Crystal; Space group; Case; Functional; Remark; Result
pristine Rh(111) surface; -; "reaction Br* + H* → HBr (ligand's removal by adsorbed hydrogen; following HBr → Br* + H*), slab model with a 0.99 nm² lateral cell"; RPBE//r²SCAN+rVV10; "not checked against measurements; its electronic state is in doubt; r2SCAN+rVV10's magnetism here may be an artefact; the products lie above the transition state; the saddle covers only part of the step"; "barrier height 0.11 eV; overall activation energy, largest rise from any state to a later one, with desorption included 1.46 eV"
β-Si3N4(0001) surface terminated with 6.0 NH2 and 6.0 NH per nm²; -; band of the scissor of NH2 bonded to Mo and Si (one mode per cell) at the reacting site after the step Mo(CO)6 → Mo(CO)5* + CO, computational cell 1.5 nm² in area; DFT-PBEsol; "such values missed their lab check in r2SCAN+rVV10; the product may have lower forms"; harmonic frequency 1527 cm⁻¹
Zn-O bond cleavage in Zn(OH)(H2O)2-OZn(OH)(H2O)2 (a cluster model for In, Ga, Zn or Sn oxides such as IGZO or ITO) by aqueous HBr; -; 3 additional explicit water molecules, 1 M preassociated etchant, incoming ligand binds to the metal first; ωB97M-V/C-PCM//B3LYP-D4; "this method missed its lab check; the change with temperature is unreliable; the metal has fewer neighbors than in many solids, so may react far more easily than its film; the metal may hold too few waters; ωB97M-V's barriers on metals are below measured ones; forms with a further bridge, which can be much lower, were left out"; log10 of the pseudo-first-order Eyring rate constant per bond in s⁻¹ at 80 °C and 1 mol/L preassociated etchant 8.5
monoclinic zirconium(IV) oxide; P21/c, #14; Zr_i, ground-state structure at each charge state q; hybrid DFT (HSE06); not checked against measurements; "algebraically smallest eigenvalue of P_ij, the elastic dipole tensor, in the +2 charge state with E_F at the valence-band edge (positive if the crystal expands) 10.7 eV; intermediate principal value of the force dipole tensor (elastic dipole, positive for dilation of the crystal) in the +2 charge state, E_F at the valence band top 24.3 eV; P_1 in the +2 charge state for E_F = E_v (elastic dipole principal values ordered P_1 ≥ P_2 ≥ P_3, positive for dilatation of the crystal) 25.7 eV"
a-SiN:H ([H] = 20 at.%, cell composition Si44N62H26); -; reaction Si-H + HBr → Si-Br + H2 of one molecule with one Si-H bond, averaged over 3 representative bonds; PBE0-D3(BJ) on r²SCAN+rVV10 geometries; "barely checked against measurements; the glass is a bond-switching model; probably about 0.2 eV too low, to judge by coupled cluster on molecules; many such bonds gave no path"; "reaction barrier measured from the free molecule and the empty glass 1.46 eV; barrier height from the molecule's lowest-energy configuration adjacent to the bond 0.80 eV"
gaseous RhCp(C2H4)(CO); -; name: carbonyl(cyclopentadienyl)(ethylene)rhodium; binary-encounter-Bethe (BEB) theory on Hartree-Fock orbitals with an ωB97M-V threshold; "not checked against measurements; Hartree-Fock's electronic state may differ from DFT's"; "total electron ionization (EI) cross-section maximum 23.4 Å²; electron impact energy at maximum σ_ion 79 eV"
dipolar dissociation (DD) channel e⁻ + OsOF4 → F⁻ + [OsOF3]⁺ + e⁻ (gas phase); -; -; r²SCAN-D4//ωB97X-D3(BJ); not checked against measurements; minimum energy thermochemically required for the reaction at 0 K 10.87 eV
Pca2₁ Hf0.5Zr0.5O2 with 3.12% Mg on cation sites, compensated by vacancies on 1.56% of O sites; -; (111) film, -1% biaxial strain, Zr16Hf15MgO63 SQS cell, homogeneous polarization switching with polar and spacer layers interchanged; HSE06 on r²SCAN+rVV10 geometries; not checked against measurements; activation barrier for ferroelectric switching 51.6 meV per formula unit
single Co adatom on the Mo(110) surface whose outermost layer is one-quarter Al; -; -; transition-state theory on PBEsol with r²SCAN+rVV10's prefactor; "not checked against measurements; functionals disagree on its spin; the added element's arrangement is assumed"; "per-path rate constant for hopping in the lowest-barrier direction at 25 °C 0.034 s⁻¹; per-path rate constant for hopping in the lowest-barrier direction at 100 °C 20 s⁻¹; per-path rate constant for hopping in the lowest-barrier direction at 250 °C 28000 s⁻¹; per-path rate constant for hopping in the lowest-barrier direction at 400 °C 1.5e+06 s⁻¹"
otherwise H-covered Si(111); -; reaction SiHCl3(g) → SiHCl2* + Cl* (dissociative adsorption) at two neighbouring top atoms (bare Si and bare Si), 1.15 nm² cell; rev-vdW-DF2//r²SCAN+rVV10; not checked against measurements; "adsorption energy before reaction (negative if bound) -0.36 eV; overall reaction energy, from the separated reactants to the product -2.61 eV"
clean platinum (111) surface; -; "HfCl4 adsorbed on a full inhibitor layer of 3-hexyne (bound by hexyne → C6H9* + ½ H2; 3.0 per nm²), 1.67 nm² of surface per supercell"; r²SCAN+rVV10; not checked against measurements; adsorption energy for molecular (undissociated) adsorption, negative if favorable -0.52 eV
reaction in water of the OH⁻ anion with the silicon nitride model compound Si(NHSiH3)(OH)2-NHSiH3 to break the Si–N bond; -; extra explicit waters: 3, etchant: 1 M, mechanism: associative; ωB97M-V/C-PCM//B3LYP-D4; this method missed its lab check; free energy of the product complex with respect to the isolated reactants at 25 °C -34.2 kJ mol⁻¹
amorphous HfO2 film surface with an areal OH density of 6.7/nm²; -; "dimethylbis(methylcyclopentadienyl)hafnium adsorbed on a full inhibitor layer of aniline (bound by aniline + OH* → C6H6N* + H2O; 4.2 per nm²), 1.19 nm² of surface per supercell"; rev-vdW-DF2//r²SCAN+rVV10; "not checked against measurements; crowded by its periodic images; one patch of a glass that a learned potential made"; adsorption energy for molecular (undissociated) adsorption, negative if favorable -0.64 eV
surface reaction CH4_ads → CH3_ads + H_ads on Ru(0001) with 5.9 × 10¹⁴ cm⁻² of preadsorbed I; -; slab area 1.02 × 10⁻¹⁴ cm² per cell; harmonic transition-state theory on RPBE//rev-vdW-DF2; -; "300 °C reverse rate constant per site at unit coverages, log10(k/s⁻¹) 9.6; decadic logarithm of the reactive sticking coefficient at 300 °C in the absence of blocking by the layer -13.0"
aqueous [SbF5(H2O)] complex; -; oct., spin mult. 1; ωB97M-V/SMD//B3LYP-D4 with no outer waters; -; "IAO-derived charge on the antimony atom 2.68 e; mean IAO ligand charge ⟨q(F)⟩ -0.59 e; IAO fragment charge of coordinated H2O 0.29 e; net atomic charge of the most positive H from IAO population analysis 0.477 e"
interstitial H in amorphous In-Ga-Zn oxide (In:Ga:Zn = 5:1:6); -; 162-atom sample no. 3, Fermi level at the conduction band minimum, against ½H2; hybrid DFT (HSE06); "a learned potential made the glass; the activation energy is too high, to judge by measurements"; formation energy of the most stable site plus percolation barrier for migration, charge +1 -0.12 eV
silicon (amorphous, hydrogenated, 10 at.% H, cell formula H12Si108); -; one NH3 molecule, static, min.-energy site, 1 cell, d(center–nearest atom) = 2.37 Å in pristine glass, min. contact d(N···Si) = 2.13 Å; r²SCAN+rVV10; a learned potential made the glass; "net molecular charge (Bader) -0.06 e; greatest distance between bonded atoms of the molecule 1.028 angstrom; largest shift in position of a host atom 0.18 angstrom; glass deformation energy E_def 0.16 eV"
gas-phase ion-pair formation e⁻ + SiCl2(OiPr) → SiCl2⁻ + OiPr⁺ (rearranged) + e⁻; -; -; PBE0-D3(BJ)//ωB97X-D3(BJ); not checked against measurements; minimum energy thermochemically required for the reaction at 0 K 7.46 eV
Si2Cl6 on clean C54-TiSi2(001); -; molecular adsorption, coverage 0.64 nm⁻²; r²SCAN+rVV10; "partly dissociated, with a bond stretched by over 18%; the thin slab distorts; the surface is metastable, as it has a lower form; at best metastable, as a reacted form is lower in r2SCAN+rVV10; a bond of the surface opens"; "surface distortion energy 0.41 eV; adsorbate distortion energy 4.26 eV; adsorbate-surface interaction energy E_int at the adsorbed geometry -7.27 eV; adsorption energy contribution from nonlocal vdW correlation -0.71 eV"
alpha-aluminum(III) oxide; R-3c, #167; Au_i, spin state with total moment 0 μB for defect charge +5 and 1 μB for defect charge +4; DD-r²SCAN; "the same atoms are lower as another defect; one charge is never the lowest (negative U); an unsure charge correction"; "(5+/4+) defect level above the top of the valence band 1.06 eV; (5+/4+) defect level below the bottom of the conduction band 9.09 eV"
dissociation of adsorbed Ti(NH)Cl3 into adsorbed TiNCl3 and H on the N/Ti-terminated TiN(100) surface; -; -; harmonic transition-state theory on rev-vdW-DF2; this method missed its lab check on barriers; "log10 of the forward rate coefficient in s⁻¹ at 200 °C -2.7; log10 of the forward rate coefficient in s⁻¹ at 300 °C -0.1; log10 of the forward rate coefficient in s⁻¹ at 400 °C 1.8; 300 °C reverse rate constant per site at unit coverages, log10(k/s⁻¹) 8.2"
gas-phase protolysis Ir(acac)3 + HCl → Ir(acac)2Cl + Hacac; -; Hacac: acetylacetone (enol), acac: acetylacetonate; r²SCAN-D4//ωB97X-D3(BJ); "the same calculation in ωB97M-V missed its lab check on activation energies; the saddle lies below the separated products"; H(TS) − H(separated reactants) at 298 K on the singlet (S = 0) surface 104.4 kJ mol⁻¹
amorphous InGaZnO4 of low density (5.24 g/cm³); -; "Ga atom (bonded to 4 O; 2.73 Å from the defect) at interstitial H (charge -1; as H on metal; nearest metals Ga at 1.6 Å, In at 2.7 Å, Ga at 2.7 Å, Ga at 2.9 Å and Zn at 2.9 Å)"; HSE06 on r²SCAN geometries; "such values missed their lab check; a learned potential made the glass; usually not the lowest form at this charge"; NQCC C_Q for Ga-71 22.1 MHz
gaseous La(iPr-fmd)2⁺; -; singlet, cation of: bis(N,N'-diisopropylformamidinato)lanthanum; ωB97X-D3(BJ); -; "shortest center-to-ligand La-N distance 2.366 angstrom; max. central atom-ligand distance d(La-N) 2.464 angstrom; smallest nitrogen–lanthanum–nitrogen angle 57 deg; largest N–La–N bond angle 153 deg"